Computed values

When Co on C's site in 3C-SiC (F-43m) (with the pure elements as reservoirs) is calculated with r2SCAN with HSE06 band edges (remark: not checked against measurements), the E_form (E_F at midgap) is 3.99 eV and the stable charge state q at midgap E_F is 1 e.
We ran rev-vdW-DF2 with HSE06 band edges on zinc at an interstitial site in ordered In₀.₁₂₅Al₀.₈₇₅N (Cm, no. 8) (an ordered alloy, with the pure elements as reservoirs) (remark: a lower state may be missing; not checked against measurements) and found that its E_form (E_F at midgap) is 4.37 eV and its stable charge state q at midgap E_F is 2 e.
We ran r2SCAN+rVV10 with HSE06 band edges on titanium at an interstitial site in zinc telluride (F-43m, no. 216) (with the pure elements as reservoirs) (remark: a lower state may be missing; not checked against measurements) and found that its E_form (E_F at midgap) is 1.28 eV and its stable charge state q at midgap E_F is 1 e.
When interstitial C in α-GeSe (Pnma) (with the pure elements as reservoirs) is calculated with r2SCAN+rVV10 with HSE06 band edges (remark: a lower state may be missing; not checked against measurements), the E_form (E_F at midgap) is 3.34 eV and the stable charge state q at midgap E_F is -2 e.
We ran rev-vdW-DF2 with HSE06 band edges on chlorine at an interstitial site in ordered In₀.₇₅Al₀.₂₅As (P-43m, no. 215) (an ordered alloy, with the pure elements as reservoirs) (remark: a lower state may be missing; not checked against measurements) and found that its E_form (E_F at midgap) is 0.43 eV and its stable charge state q at midgap E_F is 1 e.
We ran r2SCAN with HSE06 band edges on a gallium substitutional on beryllium in wurtzite beryllium monoxide (P6₃mc, no. 186) (with the pure elements as reservoirs) (remark: not checked against measurements) and found that its E_form (E_F at midgap) is 4.41 eV and its stable charge state q at midgap E_F is 1 e.
We ran rev-vdW-DF2 with HSE06 band edges on a manganese substitutional on gallium in ZB gallium monoarsenide (with the pure elements as reservoirs) (remark: not checked against measurements) and found that its E_form (E_F at midgap) is 1.13 eV and its stable charge state q at midgap E_F is -1 e.
When Cr on Ga's site in GaAl7N8 (Cm) (an ordered alloy, with the pure elements as reservoirs) is calculated with HSE06 hybrid DFT (remark: a hybrid suits this metal reservoir poorly; not checked against measurements), the E_form (E_F at midgap) is 1.20 eV, the stable charge state q at midgap E_F is 0.00 e, the E_f(q = +2, E_F = E_VBM) is -1.30 eV, the E_f(q = +1, E_F = E_VBM) is -1.24 eV, the E_f(q = 0, E_F = E_VBM) is 1.20 eV and the E_f(q = -1, E_F = E_VBM) is 4.73 eV.
We ran r2SCAN with HSE06 band edges on a sulfur substitutional on oxygen in YAG (yttrium aluminium garnet) (with the pure elements as reservoirs) (remark: not checked against measurements) and found that its E_form (E_F at midgap) is 5.32 eV and its stable charge state q at midgap E_F is 0.00 e.
When an iron substitutional on aluminum in zincblende aluminium arsenide (F-43m, no. 216) (with the pure elements as reservoirs) is calculated with HSE06 hybrid DFT (remark: a hybrid suits this metal reservoir poorly; not checked against measurements), the E_form (E_F at midgap) is 1.47 eV, the stable charge state q at midgap E_F is -1 e, the E_f(q = 0, E_F = E_VBM) is 1.67 eV and the E_f(q = -1, E_F = E_VBM) is 2.52 eV.
When Zr on W's site in 2H-WS2 (P63/mmc) (with the pure elements as reservoirs) is calculated with HSE06 hybrid DFT (remark: a hybrid suits this metal reservoir poorly; not checked against measurements), the E_form (E_F at midgap) is -1.46 eV, the stable charge state q at midgap E_F is -2 e, the E_f(q = 0, E_F = E_VBM) is -0.85 eV, the E_f(q = -1, E_F = E_VBM) is -0.64 eV and the E_f(q = -2, E_F = E_VBM) is 0.13 eV.
When interstitial Al in Si2ON2 (Cmc21) (with the pure elements as reservoirs) is calculated with r2SCAN with HSE06 band edges (remark: a lower state may be missing; not checked against measurements), the E_form (E_F at midgap) is 4.05 eV and the stable charge state q at midgap E_F is 1 e.